Calculated properties

With MACE-MPA-0 (machine-learned potential), we obtain for La4CuPdSn8 (Cm) an enthalpy of formation of -0.68 eV per atom.
With PBEsol, we obtain for Ti2ZrSiGe5 (C2) a density of states within about 0.2 eV of the Fermi energy of 0.447 states/eV per atom.
With PBEsol, we obtain for Cu4PtAl5 (P4/mmm) a ρ_calc of 7.290 g cm⁻³, a ⟨dNN⟩ of 2.582 Å, a cell parameter a of 3.100 Å, a c lattice constant of 13.85 Å and an average distance from the Pt site to its 8 nearest neighbors of 2.626 Å.
With HSE06, we obtain for Sn3HfO8 (C222) (on the lattice of Sn3GeO8) a calculated direct band gap of 5.020 eV, a harmonic average of the effective mass of holes over crystal directions of 1.863 m_0, a VRH shear modulus G of 45.25 GPa, an isotropic Young's modulus in the Voigt–Reuss–Hill (VRH) scheme of 127.4 GPa, a ν (Hill average) of 0.408 and an isotropic aggregate VP of 6.341 km s⁻¹.
Calculations on ordered Sn0.5Ge0.5O2 (Cmmm) with TPSS yield a conduction-band effective mass of 0.18 m_0.
Calculations on In3GaS4 (Cm) (+2% biaxial strain in the (100) plane) with TASK yield a calculated direct band gap of 1.613 eV.
With PBEsol, we obtain for TaMo2S4 (C2/m) (on the lattice of VMo2S4) a density of states within about 0.2 eV of the Fermi energy of 0.480 states/eV per atom.
With r2SCAN, we obtain for Fe6IrSi (R-3m) a second-order elastic constant C44 of 52.33 GPa, a largest local magnetic moment (spin contribution) of 2.934 Bohr magnetons, a ν (Hill average) of 0.338, an isotropic aggregate VP of 5.290 km s⁻¹, a transverse wave speed cT in a polycrystalline solid of 2.618 km s⁻¹ and a Debye temperature from elastic constants of 381.1 K.
Calculations on MoCo3B2 (P6/mmm) (on the lattice of NbCo3B2) with TASK (remark: doubtful) yield a density of states within about 0.2 eV of the Fermi energy of 0.668 states/eV per atom.
Calculations on Fe2NiPd (P4/mmm) with PBEsol+DMFT yield a largest paramagnetic-state d-shell local moment at long times of 2.438 Bohr magnetons and a max. d-shell μ_inst of 2.702 Bohr magnetons.
Calculations on ZnSiS (P3m1) with rev-vdW-DF2 yield a volume of 16.7 A^3/atom.
With LDA, we obtain for Co5Al3 (Cmmm) (remark: doubtful: it includes the strain energy of another functional's geometry) an enthalpy of formation of -0.40 eV per atom.
With MACE-MPA-0 (machine-learned potential), we obtain for Mn2Fe3Ni5 (P4/mmm) a compression modulus of 136 GPa.
Calculations on a sheet of WMo2S6 (+4.5% biaxial strain in its plane) with HSE06 yield a conduction-band effective mass of 0.27 m_0.
With r2SCAN, we obtain for ZrSnSe2S2 (P-4) (+1.6% biaxial strain in the (110) plane) an E(ε) − E(0) of 1.194 meV per atom and an avg. in-plane stress (+ = tension) of 0.420 GPa.
Calculations on ordered Sn0.25Si0.75 (P-4m2) with SCAN+rVV10 yield an enthalpy of formation of 0.14 eV per atom.